DFT (r2SCAN) predicts that Ta6W (space group R-3) has a Ta 5d PDOS at E<sub>F</sub> (states/eV/Ta atom) of 0.92 and a W 5d PDOS at E<sub>F</sub> (states/eV/W atom) of 0.57.

r2SCAN+rVV10 gives La<sub>5</sub>ZnTe<sub>4</sub> (space group I4/m) a La 5d PDOS at E<sub>F</sub> (states/eV/La atom) of 0.66, a La 4f PDOS at E<sub>F</sub> (states/eV/La atom) of 0.11, a Zn 3d PDOS at E<sub>F</sub> (states/eV/Zn atom) of 0.008, a Te 5s PDOS at E<sub>F</sub> (states/eV/Te atom) of 0.006 and a Te 5p PDOS at E<sub>F</sub> (states/eV/Te atom) of 0.071.

DFT (r2SCAN) gives LaNi<sub>4</sub>Ge<sub>2</sub> (space group R-3m) a La 5d PDOS at E<sub>F</sub> (states/eV/La atom) of 0.73, a La 4f PDOS at E<sub>F</sub> (states/eV/La atom) of 0.10, a Ni 3d PDOS at E<sub>F</sub> (states/eV/Ni atom) of 0.85, a Ge 4s PDOS at E<sub>F</sub> (states/eV/Ge atom) of 0.027 and a Ge 4p PDOS at E<sub>F</sub> (states/eV/Ge atom) of 0.42.

DFT (r2SCAN) predicts that LaMgAg<sub>4</sub> (space group F-43m) has a La 5d PDOS at E<sub>F</sub> (states/eV/La atom) of 0.95, a La 4f PDOS at E<sub>F</sub> (states/eV/La atom) of 0.19 and an Ag 4d PDOS at E<sub>F</sub> (states/eV/Ag atom) of 0.048.

DFT (r2SCAN) predicts that FeNi<sub>15</sub>Ge<sub>4</sub> (space group P4/mmm) has a Fe 3d PDOS at E<sub>F</sub> (states/eV/Fe atom) of 0.091, a Ni 3d PDOS at E<sub>F</sub> (states/eV/Ni atom) of 0.56, a Ge 4s PDOS at E<sub>F</sub> (states/eV/Ge atom) of 0.010 and a Ge 4p PDOS at E<sub>F</sub> (states/eV/Ge atom) of 0.086.

DFT (r2SCAN) gives Ti<sub>2</sub>Mo (space group Pnma) a Ti 3d PDOS at E<sub>F</sub> (states/eV/Ti atom) of 1.24 and a Mo 4d PDOS at E<sub>F</sub> (states/eV/Mo atom) of 0.48.

DFT (r2SCAN) gives NiRuP<sub>4</sub> (space group P2/m) a Ni 3d PDOS at E<sub>F</sub> (states/eV/Ni atom) of 0.19, a Ru 4d PDOS at E<sub>F</sub> (states/eV/Ru atom) of 0.76 and a P 3p PDOS at E<sub>F</sub> (states/eV/P atom) of 0.19.

DFT (r2SCAN) gives LaRuSn<sub>3</sub> (space group I4mm) a La 5d PDOS at E<sub>F</sub> (states/eV/La atom) of 0.30, a La 4f PDOS at E<sub>F</sub> (states/eV/La atom) of 0.11, a Ru 4d PDOS at E<sub>F</sub> (states/eV/Ru atom) of 0.66, a Sn 5s PDOS at E<sub>F</sub> (states/eV/Sn atom) of 0.055 and a Sn 5p PDOS at E<sub>F</sub> (states/eV/Sn atom) of 0.22.

r2SCAN+rVV10 predicts that La<sub>4</sub>Ni<sub>4</sub>Bi<sub>3</sub>Sb<sub>5</sub> (space group P-4m2) has a La 5d PDOS at E<sub>F</sub> (states/eV/La atom) of 0.56, a La 4f PDOS at E<sub>F</sub> (states/eV/La atom) of 0.10, a Ni 3d PDOS at E<sub>F</sub> (states/eV/Ni atom) of 0.93, a Bi 6s PDOS at E<sub>F</sub> (states/eV/Bi atom) of 0.035, a Bi 6p PDOS at E<sub>F</sub> (states/eV/Bi atom) of 0.35 and a Sb 5s PDOS at E<sub>F</sub> (states/eV/Sb atom) of 0.017.

DFT (r2SCAN) predicts that Co3Ni4Ir (space group C2/m) has a Co 3d PDOS at E<sub>F</sub> (states/eV/Co atom) of 0.92, a Ni 3d PDOS at E<sub>F</sub> (states/eV/Ni atom) of 0.89 and an Ir 5d PDOS at E<sub>F</sub> (states/eV/Ir atom) of 0.80.

r2SCAN+rVV10 predicts that Cs<sub>3</sub>Tl<sub>2</sub>MgBr<sub>9</sub> (space group P-3m1) has a Tl 6s PDOS at E<sub>F</sub> (states/eV/Tl atom) of 0.11, a Tl 6p PDOS at E<sub>F</sub> (states/eV/Tl atom) of 0.012 and a Br 4p PDOS at E<sub>F</sub> (states/eV/Br atom) of 0.033.

DFT (r2SCAN) predicts that BaPdZn<sub>2</sub>Ga (space group Imm2) has a Ba 5d PDOS at E<sub>F</sub> (states/eV/Ba atom) of 0.51, a Pd 4d PDOS at E<sub>F</sub> (states/eV/Pd atom) of 0.21, a Zn 3d PDOS at E<sub>F</sub> (states/eV/Zn atom) of 0.008, a Ga 4s PDOS at E<sub>F</sub> (states/eV/Ga atom) of 0.058 and a Ga 4p PDOS at E<sub>F</sub> (states/eV/Ga atom) of 0.71.

DFT (r2SCAN) gives CuNiIO6 (space group P42nm) a Cu 3d PDOS at E<sub>F</sub> (states/eV/Cu atom) of 0.034, a Ni 3d PDOS at E<sub>F</sub> (states/eV/Ni atom) of 0.13, an I 5p PDOS at E<sub>F</sub> (states/eV/I atom) of 0.003 and an O 2p PDOS at E<sub>F</sub> (states/eV/O atom) of 0.030.

DFT (r2SCAN) gives BaMg<sub>2</sub>GaSi (space group I4mm) a Ba 5d PDOS at E<sub>F</sub> (states/eV/Ba atom) of 0.36, a Ga 4s PDOS at E<sub>F</sub> (states/eV/Ga atom) of 0.016, a Ga 4p PDOS at E<sub>F</sub> (states/eV/Ga atom) of 0.69 and a Si 3p PDOS at E<sub>F</sub> (states/eV/Si atom) of 0.25.

DFT (r2SCAN) gives Ag2Au3 (space group P-1) an Ag 4d PDOS at E<sub>F</sub> (states/eV/Ag atom) of 0.041 and an Au 5d PDOS at E<sub>F</sub> (states/eV/Au atom) of 0.074.

DFT (r2SCAN) gives Nb<sub>5</sub>VRh<sub>2</sub> (space group P-4m2) a Nb 4d PDOS at E<sub>F</sub> (states/eV/Nb atom) of 0.48, a V 3d PDOS at E<sub>F</sub> (states/eV/V atom) of 1.01 and a Rh 4d PDOS at E<sub>F</sub> (states/eV/Rh atom) of 0.36.

DFT (r2SCAN) gives Mg6ZnGa2 (space group C2/m) a Zn 3d PDOS at E<sub>F</sub> (states/eV/Zn atom) of 0.008, a Ga 4s PDOS at E<sub>F</sub> (states/eV/Ga atom) of 0.071 and a Ga 4p PDOS at E<sub>F</sub> (states/eV/Ga atom) of 0.50.

DFT (r2SCAN) gives ZrRhAs (space group Pnma) a Zr 4d PDOS at E<sub>F</sub> (states/eV/Zr atom) of 0.091, a Rh 4d PDOS at E<sub>F</sub> (states/eV/Rh atom) of 0.096, an As 4s PDOS at E<sub>F</sub> (states/eV/As atom) of 0.001 and an As 4p PDOS at E<sub>F</sub> (states/eV/As atom) of 0.024.

r2SCAN+rVV10 predicts that PrPdSb<sub>2</sub> (space group P4/nmm) has a Pr 5d PDOS at E<sub>F</sub> (states/eV/Pr atom) of 0.70, a Pd 4d PDOS at E<sub>F</sub> (states/eV/Pd atom) of 0.52, a Sb 5s PDOS at E<sub>F</sub> (states/eV/Sb atom) of 0.030 and a Sb 5p PDOS at E<sub>F</sub> (states/eV/Sb atom) of 0.55.

DFT (r2SCAN) gives MgCu<sub>5</sub>Zn<sub>2</sub> (space group P4/mmm) a Cu 3d PDOS at E<sub>F</sub> (states/eV/Cu atom) of 0.084 and a Zn 3d PDOS at E<sub>F</sub> (states/eV/Zn atom) of 0.007.

DFT (r2SCAN) gives Nb<sub>6</sub>C<sub>5</sub> (space group P3<sub>1</sub>12) a Nb 4d PDOS at E<sub>F</sub> (states/eV/Nb atom) of 0.48 and a C 2p PDOS at E<sub>F</sub> (states/eV/C atom) of 0.098.

DFT (r2SCAN) gives La<sub>2</sub>IrPdAs<sub>2</sub>O<sub>2</sub> (space group P-4m2) an O 2p PDOS at E<sub>F</sub> (states/eV/O atom) of 0.033.

DFT (r2SCAN) predicts that Ho<sub>6</sub>Co<sub>2</sub>Ga (space group Immm) has a Ho 5d PDOS at E<sub>F</sub> (states/eV/Ho atom) of 0.57, a Co 3d PDOS at E<sub>F</sub> (states/eV/Co atom) of 0.71, a Ga 4s PDOS at E<sub>F</sub> (states/eV/Ga atom) of 0.026 and a Ga 4p PDOS at E<sub>F</sub> (states/eV/Ga atom) of 0.26.

r2SCAN+rVV10 gives Sr3Pd2Sb4 (space group C2/m) a Sr 4d PDOS at E<sub>F</sub> (states/eV/Sr atom) of 0.22, a Pd 4d PDOS at E<sub>F</sub> (states/eV/Pd atom) of 0.29, a Sb 5s PDOS at E<sub>F</sub> (states/eV/Sb atom) of 0.018 and a Sb 5p PDOS at E<sub>F</sub> (states/eV/Sb atom) of 0.42.